{"formula": "HfTaN", "sg": "P3m1", "xc": "r2SCAN", "shear modulus [GPa]": 137, "Young's modulus [GPa]": 346}
{"formula": "U2Al", "sg": "P6/mmm, hexagonal", "xc": "r2SCAN", "shear modulus [GPa]": 41, "Young's modulus [GPa]": 104}
{"formula": "Ti3GaH", "sg": "Pm-3m", "xc": "r2SCAN", "shear modulus [GPa]": 67, "Young's modulus [GPa]": 172}
{"formula": "Sc6Ru7Al16", "sg": "Fm-3m, cubic", "xc": "r2SCAN+rVV10", "shear modulus [GPa]": 78, "Young's modulus [GPa]": 197}
{"formula": "KCr4O8", "sg": "I4/m, tetragonal", "xc": "r2SCAN", "shear modulus [GPa]": 59, "Young's modulus [GPa]": 158}
{"formula": "YSc2AsTe3", "sg": "P21/m, monoclinic", "xc": "r2SCAN+rVV10", "shear modulus [GPa]": 30, "Young's modulus [GPa]": 74}
{"formula": "Ba2Cu2CoO2S2", "sg": "I4/mmm", "xc": "r2SCAN", "shear modulus [GPa]": 43, "Young's modulus [GPa]": 110}
{"formula": "PaHfTc2", "sg": "Fm-3m", "xc": "r2SCAN+rVV10", "shear modulus [GPa]": 51, "Young's modulus [GPa]": 141}